Calculated properties

With DFT-LDA, we obtain for Cs2AlHF4 (space group P4/mmm) (remark: doubtful: it includes the strain energy of another functional's geometry) a mixing energy relative to Cs2AlF5 and Cs2AlH5 in the P4/mmm structure of 24.09 meV per atom.